the formation of neutral [Co(C3H2O4)(OH)(H2O)3] and H⁺ from the [Co(C3H2O4)(H2O)4]⁺ cation in water (ligand, in any protonation state: malonate) was studied in ωB97M-V/C-PCM//B3LYP-D4 with no outer waters and a literature proton hydration energy (remark: the same calculation in ωB97M-V/SMD missed its lab check), where its pKa at 25 °C equals -1.8. Within ωB97M-V/SMD//B3LYP-D4 with 12 explicit outer waters, the formation of neutral [Pd(C2H3O2)(OH)(H2O)2] and H⁺ from the [Pd(C2H3O2)(H2O)3]⁺ cation in water (ligand, in any protonation state: acetate) (remark: this method missed its lab check; the method's mean absolute error on like measurements is 1.6 log units) is found to have a pKa at 25 °C of 4.8 and a standard Gibbs energy of reaction at 25 °C of 27.7 kJ/mol. Within PBE0-D3(BJ)/SMD//B3LYP-D4 with no outer waters and a literature proton hydration energy, the reaction [Ca(C6H5O2)(H2O)5]⁺ + H2O = [Ca(C6H4O2)(H2O)6] + H⁺ in water (ligand, in any protonation state: catecholate) (remark: the same calculation in ωB97M-V/SMD missed its lab check; the method's mean absolute error on like measurements is 4.1 log units) is found to have a pKa at 25 °C of 13.8. the formation of the [Au(SO4)(H2O)]⁻ anion by H⁺ release from aqueous [Au(HSO4)(H2O)] (ligand, in any protonation state: sulfate) was studied in ωB97M-V/SMD//B3LYP-D4 with no outer waters and a literature proton hydration energy (remark: this method missed its lab check; the method's mean absolute error on like measurements is 4.1 log units), where its pKa at 25 °C equals -3.3 and its standard Gibbs energy of reaction at 25 °C equals -18.6 kJ/mol.